First-principles data

With TM, we obtain for W6Ta5Ti (space group Immm, No. 71) a density of states within about 0.4 eV of the Fermi energy of 0.903 states/eV per atom.

Calculations on a (100)-oriented surface of In2ScYN4 (space group I-4m2, No. 119) (9.4 Å thick layer) with HSE06 hybrid DFT yield a theoretical min. direct gap of 2.089 eV.